Simulation summary

r2SCAN+rVV10 predicts that an N atom (bonded to 2 C and Ta; one of 3 alike) of intact adsorbed Ta(NMe2)5 on bare (-111) surface of monoclinic ZrO2 (adsorbed at a surface density of 0.75 × 10¹⁴ per cm²) (remark: partly dissociated, with a bond stretched by over 18%) has a min. N-C bond distance of 1.43 Å, a longest N-C bond distance of 1.46 Å, a N-Ta bond distance of 2.02 Å and a height relative to the topmost heavy atom of the surface before adsorption of 2.4 Å.
r2SCAN+rVV10 gives Zn_5 adsorbed on a 2D h-BN monolayer (lowest-energy structure found, unreacted with the surface) (remark: this method missed its lab check; a larger cell may hold a lower, longer shape) an Eb/n relative to isolated adatoms (positive = attractive) of 0.32 eV, an adatom detachment energy (one atom, final state an isolated adatom) of 0.32 eV, an energy per atom above the bulk-metal reference of 1.22 eV, an Eb = (E_slab + n E_atom − E_cluster/slab)/n of 0.46 eV and an energy required to break up into separate 3- and 2-atom clusters on the surface of 0.99 eV.
ωB97M-V//ωB97X-D3(BJ) predicts that the reaction of TiBr4 with PH3 to form Ti(PH2)Br3 and HBr in the gas phase has an Eckart tunneling coefficient of the highest-lying transition state at 100 °C of 1.3, an Eckart tunneling coefficient of the highest-lying transition state at 200 °C of 1.2, an Eckart tunneling coefficient of the highest-lying transition state at 300 °C of 1.1 and an Eckart tunneling coefficient of the highest-lying transition state at 400 °C of 1.1.
r²SCAN predicts that a vacant O site with H introduced at the defect near the boundary between Si4O5N2 and (001)-oriented Si (4.7 Å from interface 1 on the amorphous Si4O5N2 side) (remark: one site in one model; this method missed its lab check) has a Si-H bond length, charge state 0 of 1.459 Å, a harmonic Si-H stretching-mode wavenumber (q = 0) of 2370 cm^-1, a Si-H stretching-mode wavenumber including anharmonicity, charge state 0 of 2311 cm^-1, a harmonic Si–deuterium stretch wavenumber, q = 0 of 1705 cm^-1 and an anharmonically corrected Si-D stretch wavenumber for charge state 0 of 1675 cm^-1.
binary-encounter-Bethe (BEB) theory on G0W0 levels//ωB97X-D3(BJ) predicts that gaseous As(OH)2 (name: dihydroxoarsenic) (remark: not checked against measurements) has a total electron ionization cross section at 50 eV of 7.24 Å², a total electron ionization cross section at 70 eV of 7.75 Å², a total electron ionization cross section at 100 eV of 7.66 Å², a total electron ionization cross section at 200 eV of 6.24 Å², a total electron ionization cross section at 500 eV of 3.74 Å² and a total electron ionization cross section at 1000 eV of 2.29 Å².
rev-vdW-DF2 predicts that the band of the wag of AsH2 bonded to Ge (mixed with the bend of GeH bonded to Ge and two Si; rock of AsH2 bonded to Ge; one mode per cell) at the reacting site after the step AsH3(g) → AsH2* + H* (at two bonded surface atoms (bare Ge and bare Ge)) on otherwise H-covered Si(110) (1.3 nm² cell) (remark: not checked against measurements; the product may have lower forms) has an IR intensity per cell with the field normal to the surface of 0.5 km/mol.
PW6B95-D3(BJ)//ωB97X-D3(BJ) predicts that the gas-phase oxidative addition CuCp + H2O → CuHCp(OH) (remark: the same calculation in ωB97M-V missed its lab check on transition metals' reaction enthalpies) has a molar reaction enthalpy ΔrH at T = 298 K of 70.2 kJ/mol.
r2SCAN ΔSCF on r2SCAN+rVV10 geometries predicts that a C atom (bonded to 3 H and N; one of 4 alike) of intact adsorbed Hf(NEtMe)4 on amorphous Al2O3 with 7.2 OH per nm² (coverage 0.45 per nm²) (remark: its lab check passed, but had no case like this; one small patch, and a learned potential made the glass; the surface is metastable, as it has a lower form; at best metastable, as a reacted form is lower) has a C 1s binding energy (referenced to the vacuum level of the adsorbate-free surface, calibrated to one measured line) of 290.58 eV.
r2SCAN+rVV10//rev-vdW-DF2 predicts that the reaction Ru(cymene)(tmm)* → Ru(CH2C(CH)CH2)(cymene)* + H* on Ru(0001) precovered with 3.8 NH per nm² (1.59 nm² cell, cymene: p-cymene, tmm: trimethylenemethane) (remark: the same calculation in rev-vdW-DF2 missed its lab check on clean surfaces' barriers; any barrier to entering the layer is left out) has a transition-state energy relative to the gas-phase reactant of -0.76 eV.
HSE06 predicts that a Mo atom occupying an In lattice site paired with an In vacancy in bixbyite indium sesquioxide (In sites with 6 O ligands, mean bond length 2.19 Å, and 6 O ligands, mean bond length 2.19 Å, net spin moment 0 μB when the charge is +2 and 1 μB when it is +1, metastable geometry at charge +1) (remark: one charge is never the lowest (negative U); from an extrapolated curve; such barriers missed their lab check, and real ones can be far lower) has an electron capture barrier from Marcus theory (initial charge state +2) of 0.06 eV.
DD-r2SCAN gives a F atom occupying an O lattice site paired with an O vacancy in bromellite (beryllia) (lowest-energy structure taken separately for each charge) (remark: not checked against measurements) a lowest principal elastic dipole moment at charge 0 (positive sign: defect expands the lattice) of -3.2 eV, an intermediate principal elastic dipole component, charge 0 (sign convention: positive = expansive) of 0.1 eV and a largest principal value of the elastic dipole tensor in charge state 0 (positive for lattice expansion) of 10.9 eV.
LAK on r2SCAN geometries predicts that a Ga atom (bonded to 4 O; 3.29 Å from the defect) at interstitial H (charge -1; as H on metal; nearest metals Ga at 1.7 Å, In at 1.9 Å, Zn at 2.8 Å, Zn at 2.9 Å and Zn at 3.2 Å) in amorphous 1:1:2 indium-gallium-zinc oxide (remark: such values missed their lab check; a learned potential made the glass; usually not the lowest form at this charge; the sign means little, as η is near 1) has a NQCC C_Q for Ga-71 of 15.2 MHz.
ωB97M-V/SMD//B3LYP-D4 predicts that the fourth transition state in the aqueous cleavage of the Si-N bond of Si(NH2)2(OH)-N(SiH3)2 (a cluster model of silicon nitride) by HF with H3PO4 (3 further explicit waters, etchant at 1 mol/L, its parts already together, associative path; at this point: Si-O breaks) has a WBI of the Si–N bond to the leaving group of 0.72, an IAO charge on the central Si atom of 1.84 e and a partial charge on the leaving nitrogen from intrinsic atomic orbital analysis of -1.34 e.
transition-state theory on RPBE with PBEsol's prefactor predicts that a single indium adatom at the B-type step edge, with its triangular microfacet, on hafnium (0001) (remark: the same calculation in r2SCAN+rVV10 missed its lab check on barriers; the prefactor is assumed, and may be tenfold off) has a step-edge exchange rate per path for adatom descent at 25 °C of 35000 s⁻¹, a step-edge exchange rate per path for adatom descent at 100 °C of 1.3e+06 s⁻¹, a step-edge exchange rate per path for adatom descent at 250 °C of 8.3e+07 s⁻¹ and a step-edge exchange rate per path for adatom descent at 400 °C of 8.2e+08 s⁻¹.
HSE06-D3(BJ)//r2SCAN+rVV10 gives the reaction N2H4(g) + H* → N2H3* + H2(g) (exchange with a surface group; the molecule's H atom bonds to the surface group's H atom, and the rest of the molecule stays on the surface) at a surface Al atom on AlN(10-10) slab, otherwise clean (simulation box cross-sectional area: 1.23 nm2) (remark: its k-points omit Γ, so the gap may be too wide) a calculated band gap of the thin slab before the reaction step (surface states included) of 4.07 eV, an energy of the slab's highest occupied state with respect to vacuum prior to reaction of -6.36 eV, an E_LUMO of the slab vs. vacuum (before the step) of -2.29 eV, a calculated thin-slab band gap with surface states for the product surface after any gaseous product has desorbed of 3.91 eV, an E_HOMO − E_vac of the slab after the reaction step with any gaseous product removed of -5.74 eV and a post-reaction slab LUMO (vs. vacuum, any volatile product removed) of -1.83 eV.
ωB97M-V//ωB97X-D3(BJ) predicts that the gas-phase ligand exchange Ir(Me-amd)(CO)2 + AlH3 → IrH(CO)2 + AlH2(Me-amd) (Me-amd: N,N'-dimethylacetamidinate) (remark: not checked against measurements) has a molar reaction enthalpy ΔrH at T = 298 K of -22.3 kJ/mol, a reaction free energy ΔG at 100 °C and 1 bar of -34.2 kJ/mol, a reaction free energy ΔG at 200 °C and 1 bar of -38.4 kJ/mol, a reaction free energy ΔG at 300 °C and 1 bar of -42.8 kJ/mol and a reaction free energy ΔG at 400 °C and 1 bar of -47.4 kJ/mol.
r2SCAN+rVV10 predicts that Sr/Mo-codoped ZrO2 in the antipolar Pbca phase, 6.25 cation% Sr and 6.25 cation% Mo (no applied stress, one SQS realization with cell contents Zr28Sr2Mo2O64) (remark: not checked against measurements) has a shortest axis of the pseudocubic unit cell of 5.060 Å, an intermediate pseudo-cubic cell parameter of 5.112 Å and a longest pseudocubic lattice parameter of 5.267 Å.
PBE0-D3(BJ)//ωB97X-D3(BJ) gives the homogeneous gas reaction in which TaBr5 and BCl3 swap ligands to yield TaBr4Cl and BBrCl2 (remark: not checked against measurements) a 298 K enthalpy of the transition structure for elementary step 1 of 2 on the singlet PES relative to infinitely separated reactants of -0.5 kJ/mol.
r2SCAN molecular dynamics gives one impact of a neutral 50 eV Ar atom on pristine Mo(110) (polar angle of incidence 55°, impact parameters of 1.26 Å and 1.00 Å with respect to two first-layer Mo atoms, surface temperature 0 K, depth counted downward from the top host atom) (remark: one trajectory, not a mean) a distance from the impinging particle to its closest neighbor after 26 fs of simulation time of 2.32 Å, a distance from the impinging particle to its closest neighbor after 30.4 fs of simulation time of 1.84 Å, a distance from the impinging particle to its closest neighbor after 40.1 fs of simulation time of 1.86 Å, a distance from the impinging particle to its closest neighbor after 45.5 fs of simulation time of 1.53 Å, a distance from the impinging particle to its closest neighbor after 51.7 fs of simulation time of 1.94 Å and a distance from the impinging particle to its closest neighbor after 68.1 fs of simulation time of 3.90 Å.
HSE06 on r2SCAN geometries gives the In vacancy at the In core of the perfect 60° dislocation in InP [F-43m] (Burgers vector 1/2⟨110⟩, line along ⟨110⟩, glide plane (111), core structure: glide set, with a 5/7 ring and a single period, one defect per 16.7 Å of line) (remark: the same calculation in r2SCAN missed its lab check in Si; includes the potential of a charged line, which depends on the cell; a neighbour fills the vacancy at the core or in the bulk) a segregation energy from the bulk (charge state +1) to the dislocation core (charge state -1), Fermi level at mid-gap, sign chosen so that positive means attraction of 1.99 eV and a defect–dislocation binding energy for q = +1, positive for attraction of 1.87 eV.
rev-vdW-DF2 with spin-orbit coupling predicts that a vdW heterobilayer (top layer CdCl2, bottom layer GaSe, parallel alignment, AbbA BcA stacking) (stacking sequence read from the bottom up, capital letters denote anions, lattice-matched by strain) (remark: not checked against measurements) has an energy of the top of the valence band measured from the vacuum level on the upper side, at 0.25 of the distance from Γ to K of -5.910 eV, a fraction of the VBM state localized on layer 1 from the bottom of 97 %, a fraction of the VBM state localized on layer 2 from the bottom of 3 %, a Γ-point CB edge position vs. top vacuum level of -4.369 eV, a wavefunction weight on layer 1 from the bottom at the conduction band edge Ec of 51 % and a wavefunction weight on layer 2 from the bottom at the conduction band edge Ec of 49 %.
r2SCAN+rVV10 predicts that wurtzite ZnO co-doped with Li (4.17% of cation sites) and B (4.17% of cation sites) (no applied stress, one SQS realization with cell contents Zn44Li2B2O48) has a mean wurtzite internal parameter u of 0.3791.
HSE06 predicts that N replacing O near the interface of an amorphous Al2O3 layer on amorphous InGaZnO4 (d = 1.8 Å from interface 2 into a-InGaZnO4, first shell 2 In / 2 Zn) (remark: one site in one model) has a spin-only total magnetic moment of the supercell, charge state 0 of 1 μ_B, a closest-neighbor bond length of the N atom, to Zn, charge state 0 of 1.887 Å, an IAO atomic charge of N for the defect in charge state 0 of -1.05 e and a peak single-atom spin from Hirshfeld population analysis, on N, in the 0 charge state of 0.74 μ_B.
DD-r2SCAN predicts that Al on Ge's site next to S on Ge's site in diamond-cubic Ge [Fd-3m] (net spin 1 μB at charge 0 and 0 μB at charge -1) (remark: it has rearranged away from the named sites; such values missed their lab check) has an E(q = -1, Req of q = 0) − E(q = -1, Req of q = -1) of 0.19 eV.
rev-vdW-DF2 predicts that the reaction CFO* → CF* + O* on Ir(100) has a transition-state O–C bond length for the bond being broken of 1.98 Å, a ν_imag of the transition state (magnitude, slab frozen) of 458 cm^-1, a transition-state net Bader charge of the adsorbate of -0.84 e and a ΔZPE‡ (forward) of -0.06 eV.
r2SCAN+rVV10 gives the ligand transfer F* + Al(C2H5)3 → C2H5* + AlF(C2H5)2, which hands C2H5 to a top Al atom (originally bonded to 6 F) on 6-coordinate surface site on α-AlF3(01-12) (periodic surface cell, 1.92 nm² in area) a carbon-aluminum distance in the transition-state geometry, for the bond that forms of 2.27 Å, an aluminum-fluorine distance in the transition-state geometry, for the bond that forms of 2.01 Å, a r(Al-C) at the TS, bond broken of 2.15 Å and a lower bound on the imaginary frequency of the transition state of 399 cm^-1.
r2SCAN+rVV10 gives a missing O atom near the interface of Al2O3 on In0.5Ga0.5As(001) terminated by cations (1.0 Å into the amorphous Al2O3 from interface 1, the upper cation-terminated (001) face of In0.5Ga0.5As against Al2O3, total charge 0, reaction: the O vacancy + H2 → 2 H on its cations) (remark: one path at one site in one model; not checked against measurements) an energy change from the isolated neutral site and gaseous H2 to the initial state of 0.47 eV, an energy at the top of the minimum-energy path relative to the unreacted neutral site and isolated H2 of 0.78 eV and a final-state energy on the reaction path, measured from the unreacted neutral site and isolated H2 of -0.89 eV.
r2SCAN molecular dynamics gives one impact of a neutral 35 eV Ar atom on bare TiN(100) (incident along the normal, on a line that passes 1.08 Å from N at the top and 1.12 Å from Ti 0.2 Å below the top, slab at 0 K, depths below the host's highest atom, negative above it) (remark: one trajectory, not a mean) a kinetic energy of the substrate at t = 30.2 fs of 11.28 eV, a kinetic energy of the substrate at t = 50.6 fs of 13.49 eV, a kinetic energy of the substrate at t = 104.2 fs of 9.92 eV, a kinetic energy of the substrate at t = 135.1 fs of 13.61 eV, a kinetic energy of the substrate at t = 149.7 fs of 15.13 eV and a kinetic energy of the substrate at t = 178.3 fs of 12.65 eV.
harmonic transition-state theory on r2SCAN+rVV10//rev-vdW-DF2 predicts that the reaction Cu(Me-amd)* → Cu* + Me-amd* on Al/Cu-terminated η2-CuAl(001) (axes b < c < a) (Me-amd: N,N'-dimethylacetamidinate) (remark: the same calculation in rev-vdW-DF2 missed its lab check on barriers) has a 200 °C forward rate constant, log10(k/s⁻¹) of 5.6, a 300 °C forward rate constant, log10(k/s⁻¹) of 6.8, a 400 °C forward rate constant, log10(k/s⁻¹) of 7.7, a log10 of the reverse rate constant in s⁻¹ at 300 °C, per site at unit coverages of 5.6 and a log10 of the reaction probability per gas-surface collision at 300 °C of 0.0.
PBEsol on r2SCAN+rVV10 geometries predicts that a vacuum-separated HfO2 (101) slab containing 6 cation planes and constructed from the tetragonal structure (space group P42/nmc) (indexed on a 3.6 × 3.6 × 5.2 Å cell, with 2 H2O taken up on each face, doped with 1 La for Hf and 1 interstitial H per 45 Å² cell, dopants in the second cation layer at the face with the lower vacuum level before doping) (remark: not checked against measurements; the doped film is only metastable; sensitive to the arrangement of H) has a doping-induced shift in the vacuum-level offset (high-E_vac side minus low-E_vac side, as assigned before doping) of 0.80 eV.
GGA-PBEsol predicts that N at a vacancy of Ir near Ir on Al's site in IrAl [Pm-3m] (remark: not checked against measurements; may not be converged with the cell's size) has a formation energy relative to that of interstitial N next to a vacancy of Al of -0.97 eV.
r2SCAN+rVV10//rev-vdW-DF2 predicts that Nb(CH3)3Cl2(ads) on NbSi2(10-12) (Si-term., 6.5 CH3/nm² preadsorbed) (slab area 1.53 × 10⁻¹⁴ cm² per cell) (remark: the same calculation in rev-vdW-DF2 missed its lab check on clean surfaces; the surface itself rearranges; may include a further rebuilding of the surface; it binds differently on the clean surface) has an adsorption energy difference from the bare surface (positive if weaker) of 1.10 eV.